Zr2CoP (space group P2_1/m)
functional: r2SCAN
elastic stiffness C46: 4.3 GPa

Ni9InGe2 (space group P4/mmm)
functional: r2SCAN
elastic stiffness C11: 281 GPa
elastic stiffness C12: 152 GPa
elastic stiffness C13: 159 GPa
elastic stiffness C33: 278 GPa
elastic stiffness C44: 109 GPa
elastic stiffness C66: 111 GPa

Ag2HgSiSeS3 (space group Cm)
functional: r2SCAN
elastic stiffness C44: 21.5 GPa
elastic stiffness C55: 17.0 GPa
elastic stiffness C66: 10.2 GPa
elastic stiffness C15: 0.8 GPa
elastic stiffness C25: 2.0 GPa
elastic stiffness C35: 1.7 GPa

Ba2CaCu4O8 (space group Cmmm)
functional: r2SCAN
elastic stiffness C44: 11.4 GPa
elastic stiffness C55: 76.9 GPa
elastic stiffness C66: 62.5 GPa

V2Si2O7 (space group P-1)
functional: r2SCAN+U
elastic stiffness C44: 75.2 GPa
elastic stiffness C55: 96.3 GPa
elastic stiffness C66: 102 GPa
elastic stiffness C14: 1.4 GPa
elastic stiffness C15: -3.3 GPa
elastic stiffness C16: 0.5 GPa

C26H20Eu2N4O18 (space group P-1)
functional: r2SCAN+rVV10
elastic stiffness C24: 6.4 GPa
elastic stiffness C25: -1.4 GPa
elastic stiffness C26: -11.2 GPa
elastic stiffness C34: 0.7 GPa
elastic stiffness C35: -4.8 GPa
elastic stiffness C36: -1.0 GPa

NaCdIn2(PO4)3 (space group C2/c)
functional: r2SCAN
elastic stiffness C11: 121 GPa
elastic stiffness C12: 43.5 GPa
elastic stiffness C13: 62.8 GPa
elastic stiffness C22: 186 GPa
elastic stiffness C23: 74.0 GPa
elastic stiffness C33: 198 GPa

Au4SnSb (space group P1)
functional: r2SCAN
elastic stiffness C44: 18.4 GPa
elastic stiffness C55: 9.3 GPa
elastic stiffness C66: 17.1 GPa
elastic stiffness C14: -6.1 GPa
elastic stiffness C15: 0.4 GPa
elastic stiffness C16: 0.1 GPa

Mg2GeO4 (space group Imma)
functional: r2SCAN
elastic stiffness C11: 271 GPa
elastic stiffness C12: 60.3 GPa
elastic stiffness C13: 135 GPa
elastic stiffness C22: 327 GPa
elastic stiffness C23: 123 GPa
elastic stiffness C33: 240 GPa

Au3As (space group Pmmn)
functional: r2SCAN
elastic stiffness C44: 33.0 GPa
elastic stiffness C55: 9.3 GPa
elastic stiffness C66: 8.1 GPa

MgTi2Co2Ir2Al (space group P-4m2)
functional: r2SCAN
elastic stiffness C11: 322 GPa
elastic stiffness C12: 89.7 GPa
elastic stiffness C13: 144 GPa
elastic stiffness C33: 262 GPa
elastic stiffness C44: 118 GPa
elastic stiffness C66: 59.7 GPa

Ba2GaF8 (space group P-1)
functional: r2SCAN
elastic stiffness C24: 11.3 GPa
elastic stiffness C25: -2.6 GPa
elastic stiffness C26: -3.4 GPa
elastic stiffness C34: -6.5 GPa
elastic stiffness C35: -4.2 GPa
elastic stiffness C36: 8.4 GPa

Cd2Ge2AsP3 (space group C2)
functional: r2SCAN
elastic stiffness C46: 0.6 GPa

MnCo4Ga3 (space group Pmmm)
functional: r2SCAN
elastic stiffness C44: 66.9 GPa
elastic stiffness C55: 139 GPa
elastic stiffness C66: 135 GPa

Cu2GeSeS2 (space group Imm2)
functional: r2SCAN
elastic stiffness C11: 127 GPa
elastic stiffness C12: 37.1 GPa
elastic stiffness C13: 65.1 GPa
elastic stiffness C22: 135 GPa
elastic stiffness C23: 58.7 GPa
elastic stiffness C33: 104 GPa

Zn4MnSe5 (space group I-4)
functional: r2SCAN+rVV10
elastic stiffness C11: 92.6 GPa
elastic stiffness C12: 47.7 GPa
elastic stiffness C13: 54.7 GPa
elastic stiffness C33: 86.1 GPa
elastic stiffness C44: 35.3 GPa
elastic stiffness C66: 28.3 GPa

Ta3Mo2Au (space group P4/mmm)
functional: r2SCAN
elastic stiffness C11: 349 GPa
elastic stiffness C12: 179 GPa
elastic stiffness C13: 165 GPa
elastic stiffness C33: 308 GPa
elastic stiffness C44: 55.1 GPa
elastic stiffness C66: 47.8 GPa

BaMg3Ga2 (space group Immm)
functional: r2SCAN
elastic stiffness C44: 7.6 GPa
elastic stiffness C55: 22.8 GPa
elastic stiffness C66: 37.6 GPa

LaSc2MgPd4 (space group R-3m)
functional: r2SCAN
elastic stiffness C11: 135 GPa
elastic stiffness C12: 75.7 GPa
elastic stiffness C13: 66.9 GPa
elastic stiffness C33: 77.3 GPa
elastic stiffness C44: 32.3 GPa
elastic stiffness C14: -0.3 GPa

La2CuS4 (space group P2_1/c)
functional: r2SCAN
elastic stiffness C44: 32.8 GPa
elastic stiffness C55: 25.2 GPa
elastic stiffness C66: 38.0 GPa
elastic stiffness C15: 1.7 GPa
elastic stiffness C25: 5.3 GPa
elastic stiffness C35: 14.6 GPa

ZrRhGe (space group Pnma)
functional: r2SCAN
elastic stiffness C44: 92.8 GPa
elastic stiffness C55: 92.3 GPa
elastic stiffness C66: 102 GPa

MgTiNiPt (space group F-43m)
functional: r2SCAN
elastic stiffness C11: 184 GPa
elastic stiffness C12: 141 GPa
elastic stiffness C44: 91.8 GPa

Cr2ZrSbO8 (space group Cmmm)
functional: r2SCAN+U
elastic stiffness C44: 127 GPa
elastic stiffness C55: 80.9 GPa
elastic stiffness C66: 44.3 GPa

C24H48N2O2 (space group P-1)
functional: r2SCAN+rVV10
elastic stiffness C45: -1.0 GPa
elastic stiffness C46: 0.6 GPa
elastic stiffness C56: 0.1 GPa